Calculated properties

Ge(110) with a single hydrogen atom chemisorbed on each first-layer germanium atom, etch step F2(g) → F (on the site's neighbour Ge) + F (on the site's own Ge), with the surface's Ge-Ge (the named bond) parted (the first reaction of F2 near the Ge-Ge chain bond of (*Ge)(*GeH)2GeF), 1.36 nm² slab model; HSE06-D3(BJ)//r2SCAN+rVV10 (remark: not checked against measurements); E_rxn (product minus isolated reactants) -5.46 eV
CH3NCH* → CH3NC* + H* on the Si-terminated Mo5Si3(110) surface; r2SCAN+rVV10//rev-vdW-DF2 (remark: not checked against measurements); reaction energy for separately adsorbed reactants and products 0.39 eV
monoclinic HfO2 [P21/c, #14], Ta-on-Hf substitution next to a Si-on-Hf substitution (Ta_Hf–Si_Hf), charge 0, spin 1/2, about C1 symmetry, nucleus: Si with 3 O at 1.67 to 1.70 Å, part of the defect and with the most spin; PBEsol on HSE06 geometries (remark: the isotropic part lacks core polarization); ²⁹Si a_iso -1571 MHz; ²⁹Si anisotropic hyperfine parameter b (with A∥ = a + 2b) -52.8 MHz
gaseous Nb(OEt), name: ethoxoniobium; binary-encounter-Bethe (BEB) theory on G0W0 levels//ωB97X-D3(BJ) (remark: not checked against measurements); total ionization cross section at an incident electron energy of 50 eV 14.7 Å²; total ionization cross section at an incident electron energy of 70 eV 15.1 Å²; total ionization cross section at an incident electron energy of 100 eV 14.4 Å²; total ionization cross section at an incident electron energy of 200 eV 11.3 Å²; total ionization cross section at an incident electron energy of 500 eV 6.59 Å²; total ionization cross section at an incident electron energy of 1000 eV 3.98 Å²